Computed values

MgY2Ag, film, in (110) orientation,, about 10 Å thick, with Cd for the outermost Ag / DFT (PBEsol) / DOS near EF (about ±0.2 eV) 1.231 states/eV per atom
Zr3TiVN5(010) (space group Imm2, orthorhombic), 6.7 Å film / r2SCAN meta-GGA (remark: not the ground state) / DOS near EF (about ±0.2 eV) 0.356 states/eV per atom / spin polarization around the Fermi energy 25.68 % / maximum site-projected spin moment 1.872 μB
Zr3In (space group P63/mmc) / r2SCAN meta-GGA / DOS near EF (about ±0.2 eV) 0.880 states/eV per atom
LiLaGe2(001) (space group Pnma, orthorhombic), 21.5 Å film / mBEEF / DOS near EF (about ±0.2 eV) 0.223 states/eV per atom
Pd6CuAl2 (space group Fmmm), (001) surface, 6.1 Å film / HSE03 / DOS near EF (about ±0.2 eV) 0.333 states/eV per atom
Mg3La3Pt2Pd (space group P-62m), (10-10) surface, 13.2 Å film / r2SCAN+SOC / DOS near EF (about ±0.2 eV) 0.762 states/eV per atom
CaPtGa2(010) (space group Cmcm, orthorhombic), 10.1 Å film / r2SCAN meta-GGA / DOS near EF (about ±0.2 eV) 0.454 states/eV per atom
La2RhAl4Ge2 (space group I4/mmm), (100) surface, 4.3 Å film / r2SCAN meta-GGA / DOS near EF (about ±0.2 eV) 0.423 states/eV per atom
CaPdAuGa2 (space group P4/nmm, tetragonal) / r2SCAN+rVV10 / DOS near EF (about ±0.2 eV) 0.425 states/eV per atom
IrRh2(001) (space group I41/amd, tetragonal), 22.8 Å film / r2SCAN meta-GGA / DOS near EF (about ±0.2 eV) 1.267 states/eV per atom
Ca2AuGa (space group P4/mmm, tetragonal) / HSE06 hybrid DFT / DOS near EF (about ±0.2 eV) 0.452 states/eV per atom
SrPtAs (space group I41md, tetragonal) / r2SCAN meta-GGA / DOS near EF (about ±0.2 eV) 0.370 states/eV per atom
Ti2Zn5Si(100) (space group Pbam, orthorhombic), 5.5 Å film / rev-vdW-DF2 / DOS near EF (about ±0.2 eV) 0.732 states/eV per atom
Nb8Sn(100) (space group I4/mmm, tetragonal), 9.8 Å film / r2SCAN+SOC / DOS near EF (about ±0.2 eV) 1.138 states/eV per atom
RuCuZn2(110) (space group Fm-3m, cubic), 4.2 Å film / DFT (PBEsol) / DOS near EF (about ±0.2 eV) 0.726 states/eV per atom
CoPt8(110) (space group I4/mmm, tetragonal), 17.5 Å film / r2SCAN meta-GGA (remark: doubtful: the cells may be in different spin or electronic states, so their differences needn't come from the stated change) / DOS near EF (about ±0.2 eV) 1.103 states/eV per atom / spin polarization around the Fermi energy -12.30 % / maximum site-projected spin moment 2.345 μB
MgScGa(10-10) (space group P-62m, hexagonal), 6.0 Å film / r2SCAN+D3(BJ)-ATM / DOS near EF (about ±0.2 eV) 0.985 states/eV per atom
ScAuAg (space group P4/mmm), (110) surface, 7.4 Å film / HSE06 hybrid DFT / DOS near EF (about ±0.2 eV) 0.540 states/eV per atom
Mg4RhAu2Ag(11-20) (space group R-3m, rhombohedral), 4.5 Å film / HSE06 hybrid DFT (remark: doubtful) / DOS near EF (about ±0.2 eV) 0.395 states/eV per atom
L12 zirconium trialuminide(111), 7.1 Å film / DFT-LDA / DOS near EF (about ±0.2 eV) 0.493 states/eV per atom
MgY4In3, film, in (100) orientation,, about 10 Å thick ({110} on the underlying cubic axes), with Pb for the outermost In / DFT (PBEsol) / DOS near EF (about ±0.2 eV) 0.840 states/eV per atom
MnAl3(100) (space group P42/mnm, tetragonal), 6.2 Å film / DFT (PBEsol) / DOS near EF (about ±0.2 eV) 0.617 states/eV per atom / spin polarization around the Fermi energy 4.17 % / maximum site-projected spin moment 2.541 μB
InAu2SbBi2(11-20) (space group R3m, rhombohedral), 9.4 Å film / HSE06 hybrid DFT (remark: doubtful) / DOS near EF (about ±0.2 eV) 0.398 states/eV per atom
Co3Pd (space group P63/mmc, hexagonal) / PBEsol+SOC / DOS near EF (about ±0.2 eV) 0.722 states/eV per atom / maximum site-projected spin moment 1.781 μB / largest absolute orbital contribution to an atom's magnetic moment 0.077 μB